AlN (aluminum nitride), titanium substitutional on aluminum, charge 0, 1 unpaired e⁻, defect conc. 1E20/cm³ / HSE06 (partly with r2SCAN force constants) + T-matrix and Boltzmann transport (remark: the same calculation in r2SCAN missed its lab check; leaves out scattering by the defect's spin or reorientation) / mean phonon-defect scattering rate (2 THz): 0.99 ns⁻¹ / mean phonon-defect scattering rate (3 THz): 9.9 ns⁻¹ / mean phonon-defect scattering rate (4 THz): 150 ns⁻¹ / mean phonon-defect scattering rate (6 THz): 110 ns⁻¹ / mean phonon-defect scattering rate (12 THz): 58 ns⁻¹
SiO2 on fully strained Si0.75Ge0.25(110) (a_∥ = a_Si), Si dangling bond (backed by three Si, a centre of the Pb family) with N in place of the Si near the interface, in the Si0.75Ge0.25, 1.0 Å away from interface 1 / DFT-HSE06 (remark: one site in one model; one charge is only metastable; this method missed its lab check) / transition level above valence band of Si0.75Ge0.25 (0/-2): 1.60 eV
the aqueous oxidation of the Si-Si bond of SiF3-SiH3 (a cluster model of silicon) by ClO⁻, 3 further explicit waters, etchant at 1 mol/L, multistep oxidation / r2SCAN-D4/SMD//B3LYP-D4 (remark: this method missed its lab check) / Gibbs energy of the reactant complex relative to the separated reactants (25 °C): 33.6 kJ/mol / Gibbs energy of the intermediate relative to the separated reactants (adduct, 25 °C): -24.5 kJ/mol / Gibbs energy of the second transition state relative to the separated reactants (2 Si-O bonds form, Si-Si breaks, O-Cl breaks and 2 H transfers, 25 °C): 21.0 kJ/mol / Gibbs energy of the product complex relative to the separated reactants (25 °C): -502.2 kJ/mol
bare Ru(0001), adsorbed product of the step Ru(EtCp)2 → Ru(EtCp)* + EtCp*, coverage 0.99 per nm² / r2SCAN on r2SCAN+rVV10 geometries (remark: the product may have lower forms) / work function with the adsorbate: 3.59 eV
tetragonal strontium titanate, aluminum–vacancy defect pair (Al_Ti–V_O), charge +2, spin 1/2, on the O site with 4 Sr and 2 Ti at a mean 2.49 Å, about C1 symmetry, nucleus: Al with 5 O at 1.78 to 1.85 Å, part of the defect, 1.84 Å from the atom with the most spin / PBEsol on HSE06 geometries (remark: some of the distortion may be the host's own) / quadrupole coupling eQVzz/h of ²⁷Al: 5.44 MHz / net spin on the atom (in its Voronoi cell): -0.010 electrons
AbbA CbbC-stacked GaSe-type In2SSe bilayer, upper layer S-In-In-Se and lower layer Se-In-In-S from the bottom, stacking listed bottom to top, anions in uppercase / r2SCAN+rVV10 (remark: not checked against measurements) / calculated band gap: 1.66 eV
reaction Ni(iPr-amd)2* → Ni(iPr-amd)* + iPr-amd* on Ni/Si-terminated NiSi(111) precovered with 2.6 H per nm², 1.54 nm² cell, iPr-amd: N,N'-diisopropylacetamidinate / optB88-vdW//rev-vdW-DF2 (remark: the same calculation in rev-vdW-DF2 missed its lab check on clean surfaces' barriers; the layer rearranges into a higher form than its reference, and a lower one may exist; the clean surface was searched harder than the layer; it binds differently on the clean surface; the clean surface's value is doubtful) / energy of the transition state less that on the clean surface, both relative to the gas: -0.65 eV
cubic NiAl (nickel monoaluminide) (Pm-3m, No. 221), iodine interstitial defect, secondary low-energy I kick-out site at Al, 8 Ni + 7 Al nearest neighbours, ejected Al relocated to an Ni site, distorted Ni sublattice, 0.19 Å off nearest ideal Al site / DFT-r2SCAN / shortest I-Ni distance: 2.50 Å / shortest I-Al distance: 2.85 Å / distance of I from the nearest vacated Ni site: 2.4 Å
antipolar orthorhombic (Pbca) ZrO2 with Ga on 6.25% of the cation sites and compensating vacancies on 1.56% of the O sites, clamped to the polar phase's (111) plane at +1% biaxial strain, in its own lowest orientation, one quasi-random Zr30Ga2O63 cell / DFT-r2SCAN (remark: not checked against measurements) / shortest edge of the pseudocubic cell: 5.059 Å / middle edge of the pseudocubic cell: 5.116 Å / longest edge of the pseudocubic cell: 5.273 Å
amorphous In-Ga-Zn oxide (In:Ga:Zn = 4:2:3), In atom (with a share of the trapped electrons; neighbours O at 2.05, 2.16, 2.20, 2.31 and 2.42 Å; nearest metal Zn at 2.98 Å; 2.14 Å from the defect) at an O vacancy with one H 3.4 Å away (charge -1; as H on metal; the missing O was bonded to 1 In, 1 Ga and 2 Zn; the metals nearest to the vacant site are In at 1.4 Å, In at 2.1 Å, In at 2.1 Å, Zn at 3.0 Å and Ga at 3.4 Å) / LAK ΔSCF on r2SCAN geometries (remark: not checked against measurements; a learned potential made the glass; metals trap two of the electrons, and in HSE06 such forms are almost never as stable as charge +1; without the cell's charged background, about 0.2 eV higher per unit of positive charge) / core-level In 3d binding-energy shift (relative to its element's mean in the defect-free film): -0.52 eV
Zr(NEtMe)4 adsorbed on hydroxylated β-Ga2O3(010), with 5.8 terminal OH and 5.8 bridging OH per nm², coverage 0.49 per nm², reacted: ZrC12H34N4 (with H2 from the surface, on O) / rev-vdW-DF2//r2SCAN+rVV10 (remark: not checked against measurements; other products may be lower) / reactive adsorption energy from the gas (negative if exothermic): -2.43 eV
the aqueous cleavage of the Si-O bond of Si(OSiH3)F2-OSiH3 (a cluster model of SiO2) by H3PO4, 2 further explicit waters, etchant at 1 mol/L, an alternative to the lowest path found, associative path / ωB97M-V/C-PCM//B3LYP-D4 (remark: this method missed its lab check) / Gibbs energy barrier at 25 °C (largest rise from the reactants or any minimum reached first): 76.0 kJ/mol
tetragonal MoSi2(110) surface (Mo/Si-terminated) containing one H-on-Mo point defect 2.3 Å deep, H off-centre in the vacancy, vacancy formation energy included / rev-vdW-DF2 (remark: this method missed its lab check on pure metals) / substitution energy (H taken from gaseous ½ H2, Mo returned to solid Mo): 3.80 eV / segregation energy (from the like site 4.6 Å deep, negative if this site is favored): -0.32 eV
alpha-alumina (R-3c, No. 167), tantalum interstitial defect, charge 0, spin 1/2, about C1 symmetry, nucleus: Al with 5 O at 1.78 to 2.06 Å, 2.31 Å from the atom with the most spin / DD-PBE0 on HSE06 geometries (remark: the isotropic part lacks core polarization) / isotropic ²⁷Al hyperfine coupling a: -18.4 MHz / axial ²⁷Al hyperfine coupling b (A∥ = a + 2b): 0.92 MHz
hexagonal V2AlC (vanadium aluminum carbide) (P63/mmc, No. 194), rhenium diffusion by exchange with a vacancy, substitutional on the Al site, paired with V_Al / PBEsol on r2SCAN geometries (remark: not checked against measurements; activation energies built on it missed their lab check) / migration barrier (within the (001) plane): 1.39 eV / top of the highest hop in which the guest moves (above the lowest guest-vacancy pair): 1.39 eV
bare GaAs(110), F atom (bonded to As of the surface) of reacted XeF2 (split into Xe (with no bond to the surface), F (on Ga) and F (on As)), coverage 0.74 per nm² / r2SCAN+rVV10 (remark: other products may be lower) / bond length F-As (to the surface): 1.77 Å / height above the adsorbate-free surface's top heavy atom: 0.9 Å
monoclinic hafnium oxide, zirconium–copper defect pair (Zr_Hf–Cu_i), charge state +1 / DFT-r2SCAN / Bader charge of O (one atom 1.6 Å from the defect's centre): -1.30 e / Bader charge of O (one atom 1.7 Å from the defect's centre): -1.34 e / Bader charge of O (one atom 1.9 Å from the defect's centre): -1.37 e / Bader charge of O (one atom 2.5 Å from the defect's centre): -1.30 e / Bader charge of O (mean over 2 atoms 2.9 Å from the defect's centre): -1.29 e / Bader charge of O (one atom 3.0 Å from the defect's centre): -1.28 e
the aqueous cleavage of the Si-Si bond of Si(OH)-Si at a corner of a ten-atom cage cut from silicon and capped with H, as on a (111) face (a cluster model of silicon) by acid hydrolysis with H3O⁺, 3 further explicit waters, etchant at 1 mol/L, direct path with no adduct / LC-ωPBE-D3(BJ)/SMD//B3LYP-D4 (remark: this method missed its lab check; probably too high, as the hydronium must stay beside the bond) / Gibbs energy barrier at 25 °C (largest rise from the reactants or any minimum reached first): 173.3 kJ/mol / log10 of the Eyring rate per bond in s⁻¹ (25 °C, 1 mol/L of etchant): -17.6
the reaction Rh(MeCp)(chd)* → Rh(cyclo[C(CH2)CHCHCHCH])(chd)* + H* on Rh(111) precovered with 5.7 NH per nm², 1.57 nm² cell, chd: 1,3-cyclohexadiene / harmonic transition-state theory on r2SCAN+rVV10//rev-vdW-DF2 (remark: the same calculation in rev-vdW-DF2 missed its lab check on clean surfaces' barriers; the barrier may be far too high, as the path may not begin at the reactant's lowest pose; any barrier to entering the layer is left out; the slab's lower magnetic state isn't used; may be too fast, as any rise to the separated fragments isn't counted) / log10 of the reaction probability per collision from the gas (300 °C, if the layer doesn't block it): -2.1
amorphous form of In2O3, In atom (with a share of the trapped electrons; neighbours O at 2.07, 2.10, 2.17 and 2.27 Å; nearest metal In at 2.78 Å; 2.5 Å from the defect) at interstitial H (charge -1; as a hydroxyl; nearest metals In at 2.5 Å, In at 2.6 Å, In at 2.7 Å, In at 2.9 Å and In at 3.0 Å) / HSE06 on r2SCAN geometries (remark: such values missed their lab check, which had only other elements; a learned potential made the glass; it may ionize in a larger cell; metals trap two of the electrons, and in HSE06 such forms are almost never as stable as charge +1) / quadrupole coupling C_Q of ¹¹⁵In: 145 MHz / field-gradient asymmetry η: 0.73
protonolysis reaction Ti(CH3)Cl3 + (CH3)3CNH2 → Ti((CH3)3CNH)Cl3 + CH4 in the gas phase / transition-state theory with Eckart tunneling on ωB97M-V//ωB97X-D3(BJ) (remark: this method missed its lab check on rates) / log10 of the rate constant in cm³ molecule⁻¹ s⁻¹ (100 °C, high-pressure limit): -25.2 / log10 of the rate constant in cm³ molecule⁻¹ s⁻¹ (200 °C, high-pressure limit): -23.4 / log10 of the rate constant in cm³ molecule⁻¹ s⁻¹ (300 °C, high-pressure limit): -22.1 / log10 of the rate constant in cm³ molecule⁻¹ s⁻¹ (400 °C, high-pressure limit): -21.2
cubic ordered In0.25Al0.75As (P-43m, No. 215), sodium substitutional on aluminum, alloy with an ordered atomic arrangement / DFT-HSE06 (remark: not converged with the cell's size) / transition level above valence band (0/-1): 0.52 eV / transition level below conduction band (0/-1): 1.63 eV / transition level above valence band (-1/-2): 0.83 eV / transition level below conduction band (-1/-2): 1.32 eV
Co (Fm-3m), Mn-F pair (Mn on Co's site and F off-centre on a vacant Co site), 108-site supercell / DFT-r2SCAN / Mn-F distance (in the most stable configuration found): 2.05 Å
gaseous IrCp(CO)2, name: dicarbonyl(cyclopentadienyl)iridium / binary-encounter-Bethe (BEB) theory on G0W0 levels//ωB97X-D3(BJ) (remark: not checked against measurements) / electron-impact ionization rate coefficient (Maxwellian electrons, kT = 2 eV): 1.1e-15 m³/s / electron-impact ionization rate coefficient (Maxwellian electrons, kT = 3 eV): 7e-15 m³/s / electron-impact ionization rate coefficient (Maxwellian electrons, kT = 5 eV): 3.7e-14 m³/s / electron-impact ionization rate coefficient (Maxwellian electrons, kT = 10 eV): 1.8e-13 m³/s
rutile TiO2 codoped with 2 Mg_Ti and 4 Sb_Ti per 12 f.u., lowest arrangement found, stress-free, space group Pmmn, the ideal rutile cell's axes a ≤ b / DFT-PBEsol (remark: not checked against measurements) / lattice constant a: 4.641 Å / lattice constant b: 4.641 Å / lattice constant c: 3.047 Å / volume per formula unit: 32.81 Å³ / largest deviation of a cell angle from 90°: 0.5 degrees
GaN (gallium nitride), lithium–manganese defect pair (Li_Ga–Mn_Ga), charge +1, spin 1/2, about Cs symmetry, nucleus: Mn with 4 N at 1.72 to 1.83 Å, part of the defect and with the most spin / DD-PBE0 on HSE06 geometries (remark: transition-metal guests' couplings missed their lab check; the ground state is unsure; may not be the lowest state of this charge; may be spin-contaminated; the orbital term is left out, and may be large) / isotropic ⁵⁵Mn hyperfine coupling a: -160 MHz / axial ⁵⁵Mn hyperfine coupling b (A∥ = a + 2b): -39.7 MHz
gaseous MnCp(CO)2(NH3)⁻, doublet, in loosely held pieces, anion of: amminedicarbonyl(cyclopentadienyl)manganese / ωB97X-D3(BJ) / shortest Mn-C distance: 1.758 Å / Mn-N distance: 3.816 Å
decomposition of SiH2I2* to SiH2I* + I* over silicon-terminated CoSi2(111) with preadsorbed cobalt (5.4 atoms/nm²), periodic surface cell of 1.12 square nanometres / RPBE//rev-vdW-DF2 (remark: not checked against measurements; an adsorbed state may be short-lived; it may split as it lands) / reaction energy (each species adsorbed separately): -1.30 eV
a single Fe adatom on Cu(100) / transition-state theory on PBEsol with r2SCAN+rVV10's prefactor (remark: the same calculation in r2SCAN+rVV10 missed its lab check on barriers) / rate per path of hopping in the easiest direction (25 °C): 7.6 s⁻¹ / rate per path of hopping in the easiest direction (100 °C): 1800 s⁻¹ / rate per path of hopping in the easiest direction (250 °C): 870000 s⁻¹ / rate per path of hopping in the easiest direction (400 °C): 2.7e+07 s⁻¹
gaseous W(NtBu)2, name: bis(tert-butylimido)tungsten / binary-encounter-Bethe (BEB) theory on G0W0 levels//ωB97X-D3(BJ) (remark: not checked against measurements; spin-contaminated) / total electron-impact ionization cross section at 50 eV: 33.1 Å² / total electron-impact ionization cross section at 70 eV: 34.6 Å² / total electron-impact ionization cross section at 100 eV: 33.3 Å² / total electron-impact ionization cross section at 200 eV: 26.1 Å² / total electron-impact ionization cross section at 500 eV: 15.2 Å² / total electron-impact ionization cross section at 1000 eV: 9.16 Å²
monoclinic zirconia (P21/c, No. 14), fluorine–fluorine defect pair (F_O–F_O), charge +1, spin 1/2, on the O site with 3 Zr at a mean 2.09 Å and the O site with 3 Zr at a mean 2.09 Å, about C1 symmetry, nucleus: Zr with 7 O at 2.07 to 2.27 Å, 3.28 Å from the atom with the most spin / PBEsol on HSE06 geometries (remark: not checked against measurements) / quadrupole coupling eQVzz/h of ⁹¹Zr: -17.3 MHz
MgZnO2 (Pmc21), interstitial Na, an ordered alloy / HSE06 + a hydrogenic model with r2SCAN's band mass (remark: a lower state may be missing; the host's gap may be too narrow; this method missed its lab check) / transition level above valence band (+1/0): 3.78 eV / transition level below conduction band (+1/0): 0.08 eV